Simulation summary

At the rSCAN level, Pt$_{2}$Al$_{3}$ [P$\bar{3}$m1] shows a mean density of states in a window of roughly ±0.2 eV centred on E$_{F}$ of 0.163 states/eV per atom.
According to DFT (PBE), Fe$_{3}$Co(010) surface [Cmmm] (4.0 Å thick) has a mean density of states in a window of roughly ±0.2 eV centred on E$_{F}$ of 1.004 states/eV per atom, a spin polarization near the Fermi level of -55.14 % and a maximum spin magnetic moment on a single atom of 2.737 μ_B.
At the DFT (PBE) level, the (010) surface of AuCuSn2 [Imm2] (5.2 Å film) shows a mean density of states in a window of roughly ±0.2 eV centred on E$_{F}$ of 0.649 states/eV per atom.
At the DFT (PBE) level, titanium monosilicide(010) surface [Cmmm] (16.5 Å thick) shows a mean density of states in a window of roughly ±0.2 eV centred on E$_{F}$ of 0.639 states/eV per atom.
According to r2SCAN+rVV10+SOC, an isolated sheet of B$_{2}$CTe [R3m] (3-layer) has a mean density of states in a window of roughly ±0.2 eV centred on E$_{F}$ of 0.220 states/eV per atom.
At the WC level, fcc palladium(111) surface (9.0 Å thick) shows a mean density of states in a window of roughly ±0.2 eV centred on E$_{F}$ of 2.185 states/eV per atom.
At the DFT (PBE) level, IrPtAl$_{3}$(11$\bar{2}$0) surface [P3m1] (6.3 Å thick) shows a mean density of states in a window of roughly ±0.2 eV centred on E$_{F}$ of 0.449 states/eV per atom.
According to DFT (PBE), Re$_{2}$N(10$\bar{1}$0) surface [P6$_{3}$/mmc] (5.0 Å thick) has a mean density of states in a window of roughly ±0.2 eV centred on E$_{F}$ of 0.570 states/eV per atom.
At the DFT (PBEsol) level, SnSb$_{2}$S$_{2}$Te$_{2}$(10$\bar{1}$1) surface [R$\bar{3}$m] (3.5 Å thick) shows a mean density of states in a window of roughly ±0.2 eV centred on E$_{F}$ of 0.395 states/eV per atom.
At the DFT (PBEsol) level, the (100) surface of BiAs [C2/m] (14.4 Å film) shows a mean density of states in a window of roughly ±0.2 eV centred on E$_{F}$ of 0.159 states/eV per atom.
At the DFT (LDA) level, Ti$_{2}$VCN$_{2}$(11$\bar{2}$0) surface [P3m1] (4.4 Å thick) shows a mean density of states in a window of roughly ±0.2 eV centred on E$_{F}$ of 0.556 states/eV per atom.
At the DFT (PBE) level, an isolated sheet of MoReS$_{4}$ [Pmmn] (2-layer) shows a mean density of states in a window of roughly ±0.2 eV centred on E$_{F}$ of 0.455 states/eV per atom.
At the DFT (PBEsol) level, PtAl(110) surface [P4/mmm] (13.7 Å thick) shows a mean density of states in a window of roughly ±0.2 eV centred on E$_{F}$ of 0.332 states/eV per atom.
At the DFT (LDA) level, an isolated sheet of manganese gallium sulfide [R3m] (1 layer thick) shows a mean density of states in a window of roughly ±0.2 eV centred on E$_{F}$ of 0.281 states/eV per atom, a spin polarization near the Fermi level of 15.77 % and a maximum spin magnetic moment on a single atom of 4.225 μ_B.
According to DFT (r2SCAN), CoNiAl$_{5}$(010) surface [Cm] (5.6 Å thick) has a mean density of states in a window of roughly ±0.2 eV centred on E$_{F}$ of 0.570 states/eV per atom.
At the DFT (PBEsol) level, CoNiSi$_{2}$(001) surface [P2$_{1}$] (8.9 Å thick) shows a mean density of states in a window of roughly ±0.2 eV centred on E$_{F}$ of 0.493 states/eV per atom.
At the r2SCAN+rVV10 level, L12 AlFe$_{3}$(111) surface (4.2 Å thick) shows a mean density of states in a window of roughly ±0.2 eV centred on E$_{F}$ of 0.765 states/eV per atom, a spin polarization near the Fermi level of -55.48 % and a maximum spin magnetic moment on a single atom of 2.702 μ_B.
According to DFT (PBE), the (110) surface of TiNiCu [I4mm] (11.1 Å film) has a mean density of states in a window of roughly ±0.2 eV centred on E$_{F}$ of 0.645 states/eV per atom.
According to DFT (PBE), BaFe$_{2}$S$_{4}$ [I4/m] has a mean density of states in a window of roughly ±0.2 eV centred on E$_{F}$ of 0.625 states/eV per atom.
At the optB86b-vdW level, 2H-tantalum disulphide shows a mean density of states in a window of roughly ±0.2 eV centred on E$_{F}$ of 0.750 states/eV per atom.
According to DFT (r2SCAN), ordered Ta$_{0.5}$Nb$_{0.5}$N(010) surface [Pmm2] (10.3 Å thick) has a mean density of states in a window of roughly ±0.2 eV centred on E$_{F}$ of 0.390 states/eV per atom.
According to DFT (PBE), WTiC$_{2}$(11$\bar{2}$0) surface [P$\bar{6}$m2] (3.6 Å thick) (remark: doubtful: the k-mesh, or the interpolation on it, may be too coarse) has a mean density of states in a window of roughly ±0.2 eV centred on E$_{F}$ of 0.632 states/eV per atom.
At the DFT (LDA) level, CoPd [R$\bar{3}$m] shows a mean density of states in a window of roughly ±0.2 eV centred on E$_{F}$ of 1.122 states/eV per atom, a mean carrier speed at the Fermi energy of 3.450 10⁵ m/s, a spin polarization near the Fermi level of -75.26 % and a maximum spin magnetic moment on a single atom of 1.825 μ_B. Measurements on CoPd (phase not stated) find an ordered moment of 2 μB (for Co, neutron diffraction).
According to DFT (PBEsol), YNiC$_{2}$(010) surface [Amm2] (4.5 Å thick) has a mean density of states in a window of roughly ±0.2 eV centred on E$_{F}$ of 0.723 states/eV per atom.